Simulation summary

r2SCAN+rVV10 predicts that the band of the Si-Cl stretch of Cl bonded to Si (mixed with the motion of the slab's own bonds; one mode per cell) at the reacting site before the step Cl* + H* → HCl(g) (with one atom from each of two neighbouring top atoms that aren't dimerised (SiH-Cl and GeH-H); each site atom also has an outer H) on otherwise H-covered Si(001)-2×1 (2.4 nm² cell) has a harmonic wavenumber of 532 cm^-1 and a harmonic wavenumber ν̃ of the deuterated analogue (D instead of H) of 525 cm^-1.
r2SCAN+rVV10 gives Na and In co-doped wurtzite ZnO (8.33% and 8.33% of cation sites, respectively) (stress-free, one quasi-random Zn40Na4In4O48 cell) an ECN(O) of 3.8 and a mean O bond length of 1.986 angstrom.
PBE0-D3(BJ)//ωB97X-D3(BJ) predicts that the gas-phase dissociation MoClBr4 → MoClBr3 + Br (remark: not checked against measurements) has a bond dissociation energy at 0 K of 1.26 eV.
r2SCAN on HSE06 geometries gives O incorporated on the C sublattice paired with O incorporated on the C sublattice in 4H-silicon carbide (4H polytype, charge -1, spin 1/2, on the hexagonal site of C and the hexagonal site of C, about C1 symmetry, nucleus: Si with 3 C at 1.90 to 1.95 Å, 2.98 Å from the atom with the most spin) (remark: the isotropic part lacks core polarization) a ²⁹Si isotropic hyperfine coupling constant of -170 MHz and an anisotropic ²⁹Si hyperfine constant b (A∥ = a + 2b) of -13.9 MHz.
r2SCAN with HSE06 band edges gives interstitial Ag in α-Al2O3 [R-3c] (in the growth that favours it most, with chemical potentials relative to the elements of 0 eV for Ag) (remark: a lower state may be missing; the guest may have taken a host atom's site; not checked against measurements) an E_form at the VBM (q = +2) of 2.44 eV, an E_form at the VBM (q = +1) of 5.20 eV and a defect formation energy E^f for a mid-gap Fermi level of 9.25 eV.
RPBE//rev-vdW-DF2 gives F overlayer of adatoms on Si-terminated Mo₃Si(110) (1.35 nm² cell) (remark: not checked against measurements; the surface itself rearranges; at best metastable in rev-vdW-DF2; may be far too high, as forms that rebuild the surface were set aside) an adsorbate formation energy averaged over the layer, 20.0 nm⁻², with the chemical potential set by F₂(g) of -3.08 eV.
r2SCAN+rVV10 predicts that wurtzite-structure GaN with an overall cation-site Sc fraction of 50% and the dopants placed only in every other basal plane (stress-free, Ga24Sc24N48 cell) (remark: not checked against measurements) has a static dielectric tensor component ε11 = ε22 at constant strain (3 ∥ c) of 11.67 and a static dielectric tensor component ε33 at fixed strain of 13.23.
unimolecular rate theory on ωB97M-V//PBE0-D3(BJ) gives gaseous vtms (10 Pa in 100 Pa of N2, vtms: vinyltrimethylsilane, SiC5H12) (remark: this method missed its lab check on main-group rates; faster routes may be missing) a log10 of the upper-bound overall first-order rate of one-step unimolecular decomposition in s⁻¹ at 100 °C of -35.2, a log10 of the upper-bound overall first-order rate of one-step unimolecular decomposition in s⁻¹ at 200 °C of -23.8, a log10 of the upper-bound overall first-order rate of one-step unimolecular decomposition in s⁻¹ at 300 °C of -16.4, a log10 of the upper-bound overall first-order rate of one-step unimolecular decomposition in s⁻¹ at 400 °C of -11.1 and a temperature at which the upper bound on the total single-step unimolecular decomposition rate constant reaches 0.01 s⁻¹ of 700 °C.
PBE0-D3(BJ) predicts that the gas-phase reaction InCp3 + H2O → InCp2(OH) + CpH has an imaginary frequency of the transition state (absolute value) of 909 cm^-1, an interatomic distance between oxygen and hydrogen in the transition state, for the bond that breaks of 1.365 angstrom, an interatomic distance between indium and carbon in the transition state, for the bond that breaks of 3.300 angstrom, a d(C-H) of the forming bond in the transition state of 1.300 angstrom and a d(In-O) of the forming bond in the transition state of 2.109 angstrom.
transition-state theory with Eckart tunneling on PW6B95-D3(BJ)//ωB97X-D3(BJ) gives the gas-phase protolysis WCl6 + HCOOH → W(HCOO)Cl5 + HCl (remark: the same calculation in ωB97M-V missed its lab check on rates; part of the path wasn't followed, so the barrier may be higher) a decadic logarithm of the reaction rate constant in cm³ per molecule per second at 100 °C in the high-pressure limit of -27.5, a decadic logarithm of the reaction rate constant in cm³ per molecule per second at 200 °C in the high-pressure limit of -24.6, a decadic logarithm of the reaction rate constant in cm³ per molecule per second at 300 °C in the high-pressure limit of -22.8 and a decadic logarithm of the reaction rate constant in cm³ per molecule per second at 400 °C in the high-pressure limit of -21.4.
RPBE on rescaled rev-vdW-DF2 geometries predicts that subsurface interstitial H under the Al-terminated Al3Ti(110) surface (1.4 H atoms/nm², most stable site 2.15 to 4.3 Å deep) (remark: the same calculation in rev-vdW-DF2 missed its lab check on pure metals) has a dissolution energy of hydrogen (reference: 0.5 H₂ gas, negative means exothermic) of 0.25 eV and an E − E(H on surface) of 0.25 eV.
r2SCAN gives the (21-31) twin boundary of HCP Ru a min. Ru-Ru interatomic distance, d_min of 2.33 angstrom.
r2SCAN+rVV10 gives the reaction Si-O + HF → Si-F + H-O of one molecule with one Si-O bond in vitreous MgSiO₃ (at one 1.61 Å bond picked as typical, with the attacked Si bonded to 4 O, and the leaving O to 2 Si and 1 Mg at angles of 126° and 130° to the bond, at the transition state) (remark: a learned potential made the glass; other bonds change too; the attacked bond doesn't fully break; a higher saddle may lie on the way) a q_Bader(attacked Si) of 3.23 e, an AIM charge on the departing oxygen atom of -1.47 e, a Bader charge of the fluorine from the molecule of -0.87 e and a Bader charge q(H) of the transferred atom of 0.64 e.
PBEsol on HSE06 geometries predicts that Hf incorporated on the Si sublattice in beta-silicon nitride (charge -1, spin 1/2, about Cs symmetry, nucleus: Si with 4 N at 1.72 to 1.74 Å, 4.6 Å from the atom with the most spin) has a site spin magnetisation (Voronoi-cell integration) of 0.021 electrons.
r2SCAN on r2SCAN+rVV10 geometries gives a vacuum-separated ZrO₂ (101) slab containing 8 cation planes and constructed from the non-centrosymmetric orthorhombic structure (space group Pca2_1) (polar axis c, bare) (remark: not checked against measurements; it may have no barrier to the lower form; only metastable) a vacuum level on the side the polarization points toward minus that on the opposite side of -1.67 eV.
scalar-relativistic LDA gives an isolated system of one neutral nitrogen atom and one neutral oxygen atom (lowest electronic state found, head-on collision, by centre-of-mass energy) (remark: not checked against measurements) a minimum internuclear distance at a collision energy of 1000 eV of 0.2321 angstrom and a minimum internuclear distance at a collision energy of 3000 eV of 0.1279 angstrom.